DFT results

When Y2SiSe (11-20) in R-3m (t_film = 6.1 Å) is calculated with HSE06, the work function Φ is 3.7 eV.
When a 2D slab of WO2F2 is calculated with GGA-PBEsol, the work function Φ is 9.0 eV.